Computed values

With DD-r2SCAN, we obtain for interstitial Ti in gallium arsenide (total spin moment of 2 μB in the +2 charge state and 3 μB in the +1 charge state) (remark: such barriers missed their lab check, and real ones can be far lower) a classical capture barrier from the configuration-coordinate curves (electron capture at charge +2) of 1.30 eV, a Marcus capture barrier (electron capture at charge +2) of 1.15 eV and a Marcus capture barrier (hole capture at charge +1) of 0.34 eV.